Simulation summary

MgZnO2 (space group R3m), -1.2% equibiaxial strain in (0001) / DFT (LDA) / mean electron effective mass: 0.26 electron masses